| formula | system | functional | remark | Zr 3d5/2 XPS binding energy referred to the vacuum level of the surface before adsorption and calibrated to a single measured peak [eV] |
|---|---|---|---|---|
| hydroxylated m-ZrO2(-111) at a bridging OH coverage of 4.5 nm⁻² | surface Zr atom (bonded to 6 O, and to B of the adsorbate; 1.5 Å below the adsorbate-free surface's top heavy atom) beside reacted B2H6 (rearranged), at a coverage of 0.75/nm² | HSE06 ΔSCF on r2SCAN+rVV10 geometries | its lab check passed, but had no case like this; its calibration, in a metal, may not carry over; other products may be lower; less sure for a transition metal in a compound | 186.43 |